Calculated properties

DFT-r2SCAN gives V_Cr[0] in CrCu₇ (Fm-3m, #225) (32-site supercell) an average outward displacement of the defect's nearest neighbors of -0.057 Å and a displacement d_max of the most displaced host atom of 0.057 Å. DFT-r2SCAN predicts that Rh_Pt[0] in YRhPt (Imma, #74) (36-site supercell) has an average outward displacement of the defect's nearest neighbors of -0.021 Å and a displacement d_max of the most displaced host atom of 0.026 Å. DFT-r2SCAN gives a neutral Ra vacancy in RaSrBr4 (R-3m) (24-atom cell) an average outward displacement of the defect's nearest neighbors of 0.051 Å and a displacement d_max of the most displaced host atom of 0.095 Å. r2SCAN+D3(BJ) predicts that V_S[0] (site 2 of 4) in TaTi₂SnS₈ (C2/m, #12) (24-site supercell) has an average outward displacement of the defect's nearest neighbors of 0.269 Å and a displacement d_max of the most displaced host atom of 0.321 Å. DFT-r2SCAN gives a neutral Al-on-Si antisite in RuRhAlSi (F-43m) (32-atom cell) an average outward displacement of the defect's nearest neighbors of 0.038 Å and a displacement d_max of the most displaced host atom of 0.048 Å. DFT-r2SCAN gives V_As[0] (site 1 of 2) in CdAs₂ (P4₁2₁2, #92) (24-site supercell) an average outward displacement of the defect's nearest neighbors of -0.027 Å and a displacement d_max of the most displaced host atom of 0.638 Å. DFT-r2SCAN predicts that a neutral Zn-on-Al antisite (13-fold site) in FeZn2Al6 (P-62m) (27-atom cell) has an average outward displacement of the defect's nearest neighbors of -0.005 Å and a displacement d_max of the most displaced host atom of 0.065 Å. DFT-r2SCAN predicts that Hf_Ti[0] (site 3 of 3) in ordered Hf₀.₂₅Ti₀.₇₅O₂ (Cm, #8) (36-site supercell) has an average outward displacement of the defect's nearest neighbors of 0.076 Å and a displacement d_max of the most displaced host atom of 0.107 Å. DFT-PBEsol gives V_In[0] (site 1 of 2) in CoPd₁₂In₃ (P4/mmm, #123) (32-site supercell) an average outward displacement of the defect's nearest neighbors of -0.042 Å and a displacement d_max of the most displaced host atom of 0.073 Å. DFT-r2SCAN gives Ca_Pd[0] (site 2 of 2) in CaYPd₆ (P-6m2, #187) (24-site supercell) an average outward displacement of the defect's nearest neighbors of 0.063 Å and a displacement d_max of the most displaced host atom of 0.223 Å. DFT-r2SCAN predicts that V_Zr[0] in ZrNb₂MoN₄ (P3m1, #156) (32-site supercell) has an average outward displacement of the defect's nearest neighbors of 0.020 Å and a displacement d_max of the most displaced host atom of 0.076 Å. DFT-r2SCAN predicts that V_Nb[0] in Ta₂NbRu (Fm-3m, #225) (32-site supercell) has an average outward displacement of the defect's nearest neighbors of -0.069 Å and a displacement d_max of the most displaced host atom of 0.069 Å. DFT-r2SCAN predicts that a neutral Zn vacancy (next to 2 Se and 2 Te) in HgZnSeTe (P1) (32-atom cell) has an average outward displacement of the defect's nearest neighbors of -0.144 Å and a displacement d_max of the most displaced host atom of 0.214 Å. DFT-r2SCAN predicts that a neutral Rh vacancy in RhZnSb (F-43m) (24-atom cell) has an average outward displacement of the defect's nearest neighbors of -0.067 Å and a displacement d_max of the most displaced host atom of 0.072 Å. r2SCAN+rVV10 gives a neutral Se vacancy in Mo3VS6Se2 (P-6m2) (36-atom cell) an average outward displacement of the defect's nearest neighbors of 0.418 Å and a displacement d_max of the most displaced host atom of 1.570 Å. DFT-HSE06 predicts that V_Se[0] in Al₂S₂Se (I4₁md, #109) (40-site supercell) has an average outward displacement of the defect's nearest neighbors of -0.330 Å and a displacement d_max of the most displaced host atom of 0.388 Å.